intermetallic MnIr5Sn6 in P321, #150, far pair by HSE06 (remark: doubtful: it includes the strain energy of another functional's geometry) -> energy of the pair relative to the two isolated defects 0.132 eV
intermetallic MoRh2Cu in I4/mmm, #139 by r²SCAN -> N(E) within ~0.4 eV of EF 0.574 states/eV per atom
zirconium titanium vanadium sulfide (Zr2TiVS8) in P2/m, #10 by HSE06+D3(BJ) -> N(E) within ~0.4 eV of EF 0.043 states/eV per atom, near-EF spin polarization 64.48 %, highest spin moment of any atom 1.062 μ_B
CrP (chromium phosphide) in I4_1md, #109, (100) face, 7.5 Å film by LDA -> N(E) within ~0.2 eV of EF 0.835 states/eV per atom, near-EF spin polarization 14.68 %, highest spin moment of any atom 2.867 μ_B
barium thallium arsenide (BaTlAs) in P3m1, #156, (11-20) face, 11.5 Å film by HISS+SOC -> calculated E_gap 0.95 eV
intermetallic TiCoPtCu in Pmmm, #47, Li_Cu defect, 1 in 8 by GGA-PBEsol -> N(E) within ~0.4 eV of EF 0.406 states/eV per atom
ordered ScSe0.8S0.2 in Immm, #71 by GGA-PBEsol -> volume per atom 19.1 Å³/atom
LaPd2SbP in Cmme, #67, Ag_Pd defect (5-fold site), 1 in 12 by GGA-PBEsol -> N(E) within ~0.4 eV of EF 0.394 states/eV per atom
intermetallic La3CePt16In4 in P-43m, #215 by r²SCAN -> E_f -0.89 eV atom⁻¹
Mg3ZrPd4 in P4/mmm, neutral Pd-on-Mg antisite (8-fold site), 32-atom cell, from the pure elements by revTPSS (remark: doubtful: it includes the strain energy of another functional's geometry) -> formation energy 0.90 eV
intermetallic SrAg4 in I4/mmm, #139, V_Ag[0] defect (8-fold site), 25-atom cell by HISS -> N(E) within ~0.4 eV of EF 0.292 states/eV per atom
intermetallic Sc5ZrAu4 in P4/mmm, #123 by r²SCAN -> N(E) within ~0.2 eV of EF 0.791 states/eV per atom